monoclinic hafnia [P2<sub>1</sub>/c], hafnium-site tungsten, q = +2 by HSE06 → d(W–O) for the 4th nearest O atom 1.99 Å, bond-stretching force constant k between W and its 4th closest O atom 7.4 eV/Å², d(W–O) for the 5th nearest O atom 2.01 Å, bond-stretching force constant k between W and its 5th closest O atom 6.0 eV/Å², d(W–O) for the 6th nearest O atom 2.13 Å, bond-stretching force constant k between W and its 6th closest O atom 1.5 eV/Å²